| formula | symmetry | case | functional | remark | result |
|---|---|---|---|---|---|
| F-covered Mo(110) (0.9 F atoms per nm² on the terrace) | - | etch step *MoF3 + *F → MoF4(g) (the Mo is an adatom, and takes F from the terrace), simulation cell with a 1.12 nm² cross-section parallel to the surface | r²SCAN+rVV10 | the open-shell product is less sure | zero-point correction to the reaction energy (to the separated products) -0.03 eV |
| the aqueous conversion of [Cu(H2O)4]⁺ (tetrahedral, singlet) to [Cu(H2O)2]⁺ (linear, singlet) | - | balanced by liquid water | LC-ωPBE-D3(BJ)/SMD//B3LYP-D4 with no outer waters | not checked against measurements | standard Gibbs energy change at 25 °C -6.2 kJ/mol |
| the reaction Ta(CH3)Cl* → Ta(CH3)* + Cl* on Si-terminated TaSi2(10-12) | - | - | rev-vdW-DF2 | this method missed its lab check | activation barrier from the adsorbed reactant 0.72 eV |
| aqueous cleavage of the B-O bond of [B(OH)3-OSiH3]⁻ (a cluster model of borosilicate glass) by F⁻ | - | dissociative mechanism, 3 additional explicit waters, etchant concentration 1 mol/L | ωB97M-V/SMD//B3LYP-D4 | this method missed its lab check; continuum solvation is poor at so high a charge | Gibbs energy barrier at 25 °C (largest rise from the reactants or any minimum reached first) 60.9 kJ/mol; log10 of the Eyring rate per bond in s⁻¹ (25 °C, 1 mol/L of etchant) 2.1; log10 of the second-order Eyring rate constant per bond in L mol⁻¹ s⁻¹ (25 °C, dilute limit) 2.1 |
| MeSO3H adsorbed on amorphous Si3N4 with 4.3 NH2 and 4.3 NH per nm² | - | coverage 0.86 per nm², intact | r²SCAN+rVV10 | one small patch, and a learned potential made the glass; the surface is metastable, as it has a lower form; at best metastable, as a reacted form is lower in r2SCAN+rVV10 | net Bader charge on the adsorbate -0.05 e; vacuum level shift on adsorption 0.02 eV |
| AlBr₂I(ads) on Al₃Ta(110) with Al termination | - | - | detailed balance with unit sticking on optB88-vdW//rev-vdW-DF2 | the same calculation in rev-vdW-DF2 missed its lab check on binding energies | log10 of the desorption rate constant in s⁻¹ (200 °C) -8.2; log10 of the desorption rate constant in s⁻¹ (300 °C) -3.8; log10 of the desorption rate constant in s⁻¹ (400 °C) -0.7 |
| 4H-SiC | P63mc | interstitial H next to interstitial N, 4H polytype, charge 0, Cs symmetry, local vibrational mode: the 2nd highest of 8, a bend or wag of H across its bond to C | PBEsol at r²SCAN's lattice | - | harmonic wavenumber 1439 cm-1 |
| InGaZnO₄ in the amorphous phase | - | O atom (bonded to 1 In, 1 Ga and 2 Zn; 3.50 Å from the defect) at an O vacancy (charge 0; the missing O was bonded to 1 Ga and 3 Zn; nearest metals Ga at 1.5 Å, Zn at 1.5 Å, Zn at 2.6 Å, Zn at 2.7 Å and Ga at 3.6 Å) | r2SCAN | such values missed their lab check; a learned potential made the glass | quadrupole coupling C_Q of ¹⁷O -1.80 MHz; field-gradient asymmetry η 0.47 |
| interstitial O at the coincidence interface of C54 TiSi2(001) with Si-terminated 3C-SiC(111) | - | one solute atom per 0.59 nm², matched at 3:7 surface cells, rotated by 10.7°, SiC strained by 1.6% and 1%, with a the shortest axis and c the longest | r2SCAN | this method missed its lab check; an idealized interface, with no sites tried inside the SiC; includes a transfer of charge that parted faces wouldn't have | Rice-Wang change in the work of separation per solute atom (negative if embrittling) (solute on the SiC fracture surface) -0.20 eV; change in the work of separation per area (solute on the SiC fracture surface) -0.05 J/m² |
| As• defect bonded to one each of Al, Ga and In near the Al₂O₃/In₀.₅Ga₀.₅As(001) (As-terminated) interface | - | 1.0 Å into the In0.5Ga0.5As from interface 2, the lower As-terminated (001) face of In0.5Ga0.5As against Al2O3, total charge 0, reaction: As• + H2 → As-H + H | r²SCAN+rVV10 | one path at one site in one model; the released atom ends up bonded, not free; the end is hardly a minimum; not checked against measurements | reverse barrier 0.02 eV; reaction energy (final less initial state) 0.76 eV |
| dissociative ionization of gaseous SrBr by electron impact to form Sr⁺ + Br + 2 e⁻ | - | - | B2GP-PLYP-D3(BJ)//ωB97X-D3(BJ) | not checked against measurements | thermochemical threshold energy at 0 K 9.38 eV |
| CO adsorbed on Si₀.₅Ge₀.₅(100) terminated by OH at every dimer Si and H at every dimer Ge, on alternating sides of the row | - | 0.82 intact molecules per nm² | rev-vdW-DF2//r²SCAN+rVV10 | not checked against measurements; one random arrangement of the alloy; at best metastable, as a reacted form is lower in r2SCAN+rVV10 | adsorption energy (negative if bound) -0.22 eV |